Calculated properties

hydroxylated anatase TiO2(001), with 4.7 terminal OH per nm², reaction O-H* + O-Ti(NEtMe)3* → (O)2Ti(NEtMe)2* + HNEtMe (later ligand exchange; following O-H* + Ti(NEtMe)4 → O-Ti(NEtMe)3* + HNEtMe; the grafted Ti is bonded to one O of the surface), 1.28 nm² cell / rev-vdW-DF2//r2SCAN+rVV10 (remark: not checked against measurements; may be largely strain; the starting surface has a lower form) / reaction energy ΔE_r to the isolated products: -0.02 eV / pre-desorption reaction energy (to adsorbed products): -0.19 eV / energy cost of desorbing the gaseous product from the surface: 0.17 eV